Calculated properties

compound & space group & case & method & surface formation energy [J/m²] \\
\hline
Fe$_{5}$IrB$_{2}$ & Amm2, No. 38 & (013) facet & DFT-r2SCAN & 2.71 \\
Ag$_{3}$Au$_{3}$In & R3, No. 146 & (10-11) facet & DFT-r2SCAN & 0.94 \\